Computed values

Calculations on the (001) surface of monoclinic HfO2 (P21/c) (5.2 Å film) with DFT (PBE) (remark: doubtful: it includes the strain energy of another functional's geometry) yield a γ_surf of 1.16 J m⁻².

With MACE-MPA-0 (machine-learned potential), we obtain for cubic NiSbSe (001) (No. 198) (12.1 Å film) a γ_surf of 0.50 J m⁻².

Calculations on bcc iron (001) (7.0 Å film) with DFT (PBE) (remark: doubtful: it includes the strain energy of another functional's geometry) yield a γ_surf of 2.61 J m⁻². When Fe (bcc, Im-3m) is measured, the mean surface energy is 2.1 J/m².

With PET-OMat-S (machine-learned potential), we obtain for tetragonal intermetallic RhCo₂Pt₃ (101) (No. 123) (5.3 Å film) a γ_surf of 1.85 J m⁻².

With rigid-ion Morse (force field), we obtain for rhombohedral ordered Mg₀.₅Zn₀.₅O (112̄0) (No. 160) (9.8 Å film) a γ_surf of 1.28 J m⁻².

With DFT (PBEsol), we obtain for hexagonal intermetallic MnFe₃ (112̄0) (No. 187) (6.1 Å film) (remark: doubtful) a γ_surf of 4.06 J m⁻².

With PET-MAD-S 1.6 (machine-learned potential), we obtain for the (110) surface of YCu (Pm-3m) (7.3 Å film) a γ_surf of 1.07 J m⁻².

Calculations on orthorhombic AgCuAs₂S₂ (100) (No. 31) (5.8 Å film) with DFT (PBE) yield a γ_surf of 0.27 J m⁻².

Calculations on the (010) surface of LiSr2Ge3 (Pnnm) (17.6 Å film) with PET-OMat-S (machine-learned potential) yield a γ_surf of 0.34 J m⁻².

With PET-MAD-S 1.6 (machine-learned potential), we obtain for the (11-20) surface of CuPt-ordered In2PAs (R3m) (8.5 Å film) a γ_surf of 0.63 J m⁻².

With PET-OMat-S (machine-learned potential), we obtain for the (100) surface of NbGeSb (P4/nmm) (9.2 Å film) a γ_surf of 1.40 J m⁻².

With MACE-MPA-0 (machine-learned potential), we obtain for trigonal cesium silver gallium chloride Cs₂AgGaCl₆ (112̄0) (No. 164) (14.8 Å film) a γ_surf of 0.12 J m⁻².

With PET-MAD-S 1.6 (machine-learned potential), we obtain for cubic thallium hexachlorostannate (111) (No. 225) (11.9 Å film) a γ_surf of 0.08 J m⁻².

With DFT (PBE), we obtain for the (110) surface of CoRu (P4/mmm) (7.2 Å film) (remark: doubtful: it includes the strain energy of another functional's geometry) a γ_surf of 2.90 J m⁻².

Calculations on rock salt cesium iodide (001) (11.5 Å film) with DFT (PBEsol) yield a γ_surf of 0.08 J m⁻².

With DFT (PBEsol), we obtain for orthorhombic intermetallic CoFe (001) (No. 74) (15.9 Å film) a γ_surf of 2.65 J m⁻².

Calculations on B32 LiCd (111) (15.3 Å film) with PET-OMat-S (machine-learned potential) yield a γ_surf of 0.90 J m⁻².

Calculations on ω-titanium (112̄0) (4.5 Å film) with DFT (PBEsol) yield a γ_surf of 2.13 J m⁻². Experimentally, Ti (P63/mmc) has a mean surface energy of 1.7 J/m².

With revPBE, we obtain for orthorhombic Ge₃Si₂C (100) (No. 44) (9.1 Å film) (remark: doubtful: it includes the strain energy of another functional's geometry) a γ_surf of 0.92 J m⁻².

Calculations on the (110) surface of rock-salt PbTe (Fm-3m) (6.8 Å film) with revPBE (remark: doubtful: it includes the strain energy of another functional's geometry) yield a γ_surf of 0.35 J m⁻².

Calculations on trigonal ordered Cd₀.₅Zn₀.₅O (112̄0) (No. 156) (6.9 Å film) with DFT (PBE) yield a γ_surf of 0.62 J m⁻².

Calculations on rhombohedral ordered Sc₀.₅Al₀.₅N (101̄0) (No. 166) (3.5 Å film) with DFT (PBEsol) (remark: doubtful: it includes the strain energy of another functional's geometry) yield a γ_surf of 2.50 J m⁻².

With DFT (PBEsol), we obtain for hexagonal zirconium molybdenum nitride ZrMoN₂ (112̄0) (No. 187) (6.0 Å film) a γ_surf of 1.93 J m⁻².

Calculations on monoclinic palladium nickel silicide PdNiSi₂ (010) (No. 11) (6.7 Å film) with DFT (r2SCAN) (remark: doubtful: it includes the strain energy of another functional's geometry) yield a γ_surf of 1.74 J m⁻².